crystal & space group & system & theory & remark & result \\
\hline
wurtzite-derived MgGeN₂ & - & W-for-Mg substitution (W_Mg), 1-in-8 replacement & HSE06 & - & cell parameter a 5.490 angstrom; lattice parameter b 6.692 angstrom; cell length c 5.131 angstrom; average nearest-neighbor distance at the 4-coordinate dopant site 2.157 angstrom; volume change per atom 0.721 % \\
Hf₃Co₈Cu & R3m & neutral Co-on-Hf antisite defect (Co_Hf) (next to 12 Co, 3 Cu and 1 Hf), 36-site supercell & PBEsol & - & avg. 1NN radial relaxation around the defect (+ outward, − inward) -0.056 angstrom; max. displacement of host atoms 0.174 angstrom \\
Y3Au4Si4 & Immm & neutral Au-on-Si antisite (3-fold site), 33-atom cell & r²SCAN & - & avg. 1NN radial relaxation around the defect (+ outward, − inward) 0.181 angstrom; max. displacement of host atoms 0.222 angstrom \\
Pd₂AuIn & P4/mmm & - & r²SCAN & - & cell parameter a 4.142 angstrom; cell length c 3.874 angstrom \\
Heusler NbRu₂Al & - & Au-for-Al substitution (Au_Al), 1-in-8 replacement & r²SCAN & - & density of states N(E) averaged over approximately EF ± 0.4 eV 0.353 states/eV per atom \\
Ta₂NbCo₉ & R3̄m & - & HSE06 & doubtful: it includes the strain energy of another functional's geometry & enthalpy of formation 0.27 eV per atom \\
SnSb₄Te₇ & P3̄m1 & Pb-for-Sb substitution (Pb_Sb) (site 1 of 2), 1-in-12 replacement & HSE06 & doubtful: it includes the strain energy of another functional's geometry & substitution energy -0.46 eV \\
HfZrV4 & F-43m & - & MS-B86bl & - & density of states N(E) averaged over approximately EF ± 0.4 eV 1.975 states/eV per atom \\
HfMn₄Ga & F4̄3m & - & r²SCAN & doubtful: the cell may not be fully relaxed & cell parameter a 6.796 angstrom \\
BaGdAuSe₃ & Cmcm & neutral Se vacancy (V_Se) (next to 2 Au, 2 Ba and 2 Gd), 36 atoms per supercell, pure elements as reference & PET-OMat-S (machine-learned potential) & - & E_form 1.62 eV \\
MgGaAlO₄ & Cm & Pb-for-Al substitution (Pb_Al) (6-fold site), 1-in-8 replacement & TASK & - & net spin magnetic moment per cell 0.995 μB; largest local spin magnetic moment μ_spin 0.292 μB \\
IrF₄ & Fdd2 & - & PBEsol & - & atomic volume 13.1 Å3/atom \\
Cd₃Zn₃Se₅Te & P3m1 & Cl-for-Se substitution (Cl_Se) (site 2 of 5), 1-in-15 replacement & MACE-MPA-0+D3(BJ) (machine-learned potential) & doubtful & substitution energy 0.13 eV \\
KBa₂BiO₅ & Immm & - & HSE06 & - & calculated Eg^dir 3.114 eV \\
Sb₂SeTe₂ & C2/m & two-dimensional structure, 2 ML & LAK & - & CBM depth below vacuum 4.15 eV \\
CrSCl & Pmmn & - & rVV10 & - & atomic volume 20.2 Å3/atom \\